First-principles data

At the r²SCAN ΔSCF level, an O atom (of a hydroxyl; neighbours Ga at 1.94 Å (which has 4 O), Zn at 2.11 Å (4 O), In at 2.24 Å (6 O); H at 0.974 Å; 0.97 Å from the defect) at interstitial H (charge +1; as a hydroxyl; nearest metals Ga at 2.3 Å, Zn at 2.6 Å, In at 2.6 Å, Zn at 3.1 Å and Zn at 3.4 Å) in low-density a-InGaZnO4 (ρ = 5.24 g/cm³) (remark: a learned potential made the glass; without the cell's charged background, about 0.2 eV higher per unit of positive charge) shows an O 1s binding energy relative to the average for oxygen in the defect-free film of 2.22 eV.

According to r²SCAN ΔSCF, an O atom (neighbours Zn at 1.97 Å (which has 3 O), Zn at 2.00 Å (4 O), Zn at 2.09 Å (4 O), In at 2.10 Å (5 O); 2.43 Å from the defect) at an O vacancy (charge 0; the missing O was bonded to 2 In and 2 Zn; nearest metals Zn at 1.7 Å, In at 2.0 Å, Zn at 2.3 Å, In at 2.5 Å and In at 3.2 Å) in In-Ga-Zn oxide (amorphous, 3:1:2 metal atomic ratio) (remark: not checked against measurements; a learned potential made the glass; it may ionize in a larger cell) has an O 1s binding energy relative to the average for oxygen in the defect-free film of 0.30 eV.

According to LAK ΔSCF on r²SCAN geometries, an O atom (bonded to 1 Al at 1.77 Å and 1 W at 1.89 Å with an angle of 150°; 2.3 Å into the amorphous Al2O3 from the electrode's outer plane) in a stack of amorphous Al2O3 sandwiched between two W(110) electrodes (remark: atoms' shifts narrowly missed their lab check; one small model of the interface; the stack has a lower, rebuilt form; the shift's zero is unsure by a few tenths of an eV) has an O 1s core-level shift with respect to the mean binding energy in a-Al2O3 3–5.5 Å from the metal of -1.35 eV.

According to PBEsol ΔSCF on HSE06 geometries, an O atom (bonded to 2 Si at 1.65 to 1.71 Å with an angle of 142°; 2.9 Å from the defect's centre; 1.2 Å into the amorphous SiO2 from the Si/SiO2 interface at the channel's upper face) at a Si dangling bond (backed by three Si) (charge 0; spin moment 1 μB; 1.1 Å into the Si from the Si/SiO2 interface at the channel's upper face) in a stack of HfO2/SiO2:N/Si(001) (remark: atoms' shifts narrowly missed their lab check; one small model of the interface; the mean of any spin-split line) has an O 1s core-level shift (CLS) referenced to the mean binding energy within the a-SiO2 on the channel's upper side in the absence of the defect of -0.73 eV.

According to PBEsol ΔSCF on r²SCAN geometries, a complex of an O-site vacancy and an O-site vacancy in HfZrO4 [Pc, No. 7] (polar orthorhombic phase, Hf and Zr in alternate (001) planes, charge -2, on the O site with 2 Hf at 2.04 to 2.13 Å and 1 Zr at 2.17 Å and the O site with 2 Hf at 2.13 to 2.25 Å and 2 Zr at 2.13 to 2.26 Å, atom: O with 2 Hf at 2.06 to 2.15 Å and 2 Zr at 2.06 to 2.82 Å, 4.4 Å from the defect) (remark: such values missed their lab check) has an O 1s binding energy shift with respect to the corresponding site in the pristine bulk of -0.62 eV and an O 1s core-level shift with respect to the site-averaged pristine bulk value of -0.40 eV.

According to r²SCAN ΔSCF on HSE06 geometries, an O atom (bonded to 2 Si at 1.61 to 1.64 Å with an angle of 165°; 1.6 Å from the defect's centre; 0.3 Å into the amorphous SiO2 from the interface) at a Si dangling bond (backed by two Si and one O) (charge 0; spin moment 1 μB; 0.8 Å into the Si from the interface) in a stack of SiO2 on Si(001) under 1.5% biaxial tension (remark: atoms' shifts narrowly missed their lab check; one small model of the interface; the mean of any spin-split line) has a ΔBE(O 1s) vs. the interior mean of defect-free amorphous SiO2 of -1.08 eV.

At the PBEsol ΔSCF on HSE06 geometries level, an O atom (bonded to 2 Al at 1.75 to 1.91 Å and 1 In at 2.21 Å; 2.5 Å from the defect's centre; 0.9 Å into the amorphous Al2O3 from the interface) at an O vacancy (charge 0; 0.1 Å into the amorphous In3GaZn2O8 from the interface) in a stack of a-Al2O3 on a-In3GaZn2O8 (remark: atoms' shifts narrowly missed their lab check; one small model of the interface; not converged with the cell's size) shows an O 1s binding energy shift with respect to the same atom without the defect of 0.40 eV, an initial-state term of ΔEB(O 1s) relative to the same atom in the defect-free model of 0.72 eV and a final-state relaxation contribution to the O 1s BE shift vs. the same atom with no defect of -0.32 eV.

At the r²SCAN ΔSCF on HSE06+D3(BJ) geometries level, an O atom (bonded to 1 H at 0.95 Å and 2 Al at 1.77 to 1.98 Å; 3.0 Å from the defect's centre; 2.2 Å into the amorphous Al2O3 from the interface) at an O dangling bond (backed by one Al) with F in place of the O (charge 0; 0.8 Å into the amorphous Al2O3 from the interface) in a stack of a-Al2O3 on monolayer MoS2 (remark: atoms' shifts narrowly missed their lab check; one small model of the interface) shows an O 1s binding energy shift with respect to the same atom without the defect of 0.58 eV.